DFT results

| formula | case | method | remark | Bader charge of the P atom (in the top atomic layer) [e] | Bader charge of the P atom (in the top atomic layer, without that site's H) [e] |
|---|---|---|---|---|---|
| H-covered diamond(111) | neutral P atom on C's site, periodic cell with a 0.88 nm² cross section | r2SCAN+rVV10 | a carrier lies partly on the slab's underside; charges from the smooth valence density | 1.84 | 1.61 |